First-principles data

| Crystal | System | Functional | Distance from the F atom to its nearest neighbour, Al (charge +1) [Å] | Distance from the F atom to its nearest neighbour, Al (charge -1) [Å] |
|---|---|---|---|---|
| luzonite Ga0.75Al0.25As | F at an interstitial site, ordered alloy | DD-RSH-CAM | 1.73 | 1.81 |